Simulation summary

BSb, isolated sheet by DFT-HSE06 -> electron affinity 4.14 eV